Simulation summary

1. Ge2H6 → GeH2(GeH3) + H (gas phase): r2SCAN-D4//ωB97X-D3(BJ) (remark: not checked against measurements) bond dissociation energy (BDE) at 0 K 3.37 eV
2. H-capped silicon (100)-(2×1) surface, one H on each atom of the dimers, reaction Si-H* + MoO2Cl2 → Si-MoO2Cl* + HCl at a full inhibitor layer of butylphosphonic acid (bound by BuPO3H2 + H* → PC4H10O3* + H2; 5.1 per nm²), less one molecule per cell,, 1.18 nm² supercell: rev-vdW-DF2//r2SCAN+rVV10 (remark: not checked against measurements; a higher saddle may lie on the way; from a constrained structure, not a true saddle; the true top may be higher) ΔE_TS (vs. separated reactants) 2.16 eV, activation energy from the adsorbed state 2.87 eV, ΔE‡ shift of the TS level by the inhibitor (inhibited − uninhibited, best site on each) 1.45 eV
3. gas-phase dissociative electron attachment e⁻ + HfF4(SMe2) → HfF3(SMe2) + F⁻: PBE0-D3(BJ)//ωB97X-D3(BJ) (remark: not checked against measurements) thermochemical threshold at 0 K 3.60 eV
4. hydroxylated monoclinic ZrO2(-111), with 4.5 bridging OH per nm², MoO2Cl2 adsorbed on a full inhibitor layer of ethanol (bound by EtOH + OH* → C2H5O* + H2O; 4.5 per nm²), less one molecule per cell,, 1.33 nm² cell: transition-state theory on optB88-vdW//r2SCAN+rVV10 (remark: not checked against measurements; with estimated vibrations) Arrhenius E_des for intact molecular desorption at 400 °C 1.84 eV, log10 of the rate constant for non-dissociative desorption in s⁻¹ at 250 °C 0.9, log10 of the rate constant for non-dissociative desorption in s⁻¹ at 400 °C 4.9, log10 of the rate constant for non-dissociative desorption in s⁻¹ at 550 °C 7.4
5. polar Pca2₁ Hf0.5Zr0.5O2 containing Fe on 18.8% of cation sites together with compensating O-site vacancies on 4.69% of O sites, zero pressure, one Hf13Zr13Fe6O61 SQS: r2SCAN+rVV10 CN_eff(Fe) 5.1, average bond length l_av of Fe 2.009 Å, CN_eff(Hf) 6.5, average bond length l_av of Hf 2.120 Å, CN_eff(Zr) 6.6, average bond length l_av of Zr 2.136 Å
6. MgO (space group Fm-3m), Na on Mg's site: HSE06 hybrid DFT (remark: a further charge may be stable; not checked against measurements) highest stable defect charge state 0.00 e, minimum stable charge state -1 e
7. thermal ALD of RhAl on Al/Rh-terminated RhAl(110) from [RhCl(PF3)2]2, then AlH3(N(CH3)3), doses: 10 Pa for 2 s then 100 Pa for 10 s, with 5 s purges: a mean-field microkinetic model on r2SCAN+rVV10//rev-vdW-DF2 (worse than guessing on published processes) (remark: this model missed its lab check; growth from the precursor alone may be false; growth, off the film's composition, with solid C favoured; the amount may depend on the film's assumed reach; the co-reactant alone keeps depositing its own metal) net number of Al atoms deposited per unit area per cycle at 200 °C 45 atoms/nm², net number of Rh atoms deposited per unit area per cycle at 200 °C 22 atoms/nm²
8. near-interface O vacancy with incorporated H in the Si4O5N2/Si(001) stack, 0.3 angstroms inside the Si4O5N2 (amorphous) from interface 1: HSE06 hybrid DFT (remark: one site in one model; shallow levels aren't counted; its depth differs with its charge) charge state of lowest formation energy with E_F at the silicon valence band edge 1 e, stable charge q with the Fermi energy at the bottom of the Si conduction band -1 e